Crystal  Symmetry  Case  Functional  Remark  net spin magnetization integrated over the cell [μ_B]  Maximum spin magnetic moment on a single atom [μ_B]
Al₄TiGeO₁₀  Amm2  point defect Si_{Al} (site 2 of 2), 25% Si  LDA  doubtful  0.386  0.366
rhombohedral BFO  R3c  point defect In_{Fe}, 1 in 8  r2SCAN+rVV10  -  5  3.912
GeSi5  P-6m2  As substituting for Si (site 2 of 5), 1 in 40  DD-r2SCANH  doubtful  0.500  0.006
cadmium mercury telluride (Cd₃Hg₅Te₈)  Cm  point defect Bi_{Te} (site 6 of 8), 1 in 16  HSE  doubtful: a missing or small moment may come from starting with too little spin, or none  0.000  0.000
strontium niobium nitride (Sr₂NbN₃)  C2/c  point defect Hf_{Nb}, 1 in 4  SCAN+rVV10  -  1.001  0.458
Al₇P₄Sb₃  R3  neutral point defect V_{Sb}, 42-atom cell  MS-B86bl  -  0.995  0.079
Ni2SiO4  Fd-3m  Li substituting for Si, 1 in 4  EV93  -  13  1.513
cesium potassium molybdenum fluoride (Cs₂KMoF₆)  Fm3̄m  neutral point defect V_{F}, 30-atom cell  r²SCAN  -  10  2.213
barium lanthanum telluride (BaLa₂Te₄)  Cmcm  point defect Bi_{Te} (next to 2 Ba and 2 La), 1 in 16  r²SCAN  -  1  0.476
MoBr3  Pmmn  S substituting for Br (site 1 of 4), 1 in 24  LDA  -  1  1.672
Rb₂ZnAsH  P2₁/m  point defect Ga_{Zn}, 1 in 6  GGA-PBEsol  -  1  0.043
magnesium cadmium zinc oxide (Mg₂CdZn₅O₈)  P3m1  neutral point defect V_{Cd}, 64-atom cell  r2SCAN+D4  doubtful: the moment doesn't fit the electron count, so bands are partly filled on this k-mesh  1.707  0.755
SrRhO6At  P312  neutral H interstitial, 27-atom cell  LAK  -  1  0.351
trigonal LN  -  point defect Te_{Nb}, 7.14% Te  GGA-PBEsol  -  1  0.142
calcium gallium oxide (CaGa₄O₇)  C2/c  point defect Cu_{Ga} (site 2 of 2), 1 in 8  r2SCAN+D3(BJ)-ATM  -  2  0.981
BZO  I4/mcm  point defect C_{O} (6-fold site), 16.7% C  CAM-B3LYP  -  2  0.762